{"compound": "monoclinic hafnia", "system": "(Cu_{i}–In_{Hf}) defect complex, charge -1, spin 1/2, about C1 symmetry, nucleus: In with 7 O at 2.16 to 2.34 Å and 1 Cu at 2.58 Å, part of the defect, 2.58 Å from the atom with the most spin", "method": "DFT-HSE06", "remark": "this charge is never the stable one; the isotropic part lacks core polarization", "¹¹⁵In HFC tensor principal value closest to zero [MHz]": 16.9, "intermediate-magnitude principal value of the ¹¹⁵In hyperfine tensor [MHz]": 18.2, "largest-magnitude principal value of the ¹¹⁵In hyperfine tensor [MHz]": 18.8}